{"formula": "α-cristobalite SiO2(101) with 4.9 single silanols per nm²", "case": "surface O atom (bonded to Si, and to Al of the adsorbate; 0.3 Å below the adsorbate-free surface's top heavy atom) beside the adsorbed product of the step O-SiMe3* + [AlMe2(OiPr)]2 → O-Al2Me3(OiPr)2* + SiMe4 (earlier: SiMe3(NMe2) binds at O-H and loses NMe2 as HNMe2), coverage 0.61 per nm²", "xc": "r2SCAN+rVV10", "remark": "the product may have lower forms", "d_O-Si [Å]": 1.59, "O(surface)-Al(adsorbate) bond distance [Å]": 1.72}